Computed values

Formula	Case	Theory	Remark	Result
amorphous SiO2 with 4.1 OH per nm², carrying the product of O-H* + Mo(PhEt)2 → O-Mo(PhEt)(PhEt·H)*	reaction Mo(PhEt)(PhEt·H)* + H2 → MoH(PhEt)(PhEt·H)* + H* (with that H on an atom that held the fragment, and then MoC16H22 leaves to the gas), 1.45 nm² cell	ωB97M-V//r²SCAN+rVV10	not checked against measurements; one patch of a glass that a learned potential made; the precursor's own reaction is doubtful; the slab has a lower form	reaction energy (from the separated reactants to the adsorbed products) -0.09 eV; reaction energy (from the separated reactants to the separated products) 1.35 eV; desorption energy of the gaseous product 1.45 eV
fluorine-functionalized amorphous HfO2 at a coverage of 6.7 F/nm²	reaction F* + Hf(MeCp)2Me(OMe) → Me* + Hf(MeCp)2F(OMe) (Hf(MeCp)2Me(OMe) = methoxo(methyl)bis(methylcyclopentadienyl)hafnium), 1.19 nm² cell, gas at 10 Pa	transition-state theory on ωB97M-V//r²SCAN+rVV10	r2SCAN+rVV10 missed its lab check on sticking probabilities; a lower path may exist; one patch of a glass that a learned potential made; the slab has a lower form; with estimated vibrations	log10 of the net rate per site in s⁻¹, ignoring competing reactions (150 °C) -7.0; log10 of the net rate per site in s⁻¹, ignoring competing reactions (250 °C) -2.7; log10 of the net rate per site in s⁻¹, ignoring competing reactions (350 °C) -0.2; log10 of the net rate per site in s⁻¹, ignoring competing reactions (450 °C) -0.1
W(110)-(2×1)-O (0.5 ML, threefold hollow sites)	HfCl4 adsorbed on a full inhibitor layer of butanethiol (bound by BuSH → C4H9S* + ½ H2; 5.3 per nm²), less one molecule per cell,, 1.70 nm² cell	r²SCAN+rVV10	the adsorbed precursor has a lower state, perhaps behind a barrier; the reference layer relaxed to a lower form	shortest distance from the molecule's Hf to an inhibitor's H 3.29 Å; height of the precursor's Hf above the undisturbed layer's top heavy atom 0.8 Å; net Bader charge of the adsorbed molecule 0.01 e
TiN(111) terminated by a full O overlayer where the next N plane would sit, with one H per three O	reaction O-H* + Ru(dmbd)(CO)3 → O-Ru(CO)3(dmbd·H)* (Ru(dmbd)(CO)3 = tricarbonyl(2,3-dimethylbutadiene)ruthenium), 0.93 nm² cell	r²SCAN+rVV10	not checked against measurements	reaction energy (from the separated reactants to the adsorbed products) -0.28 eV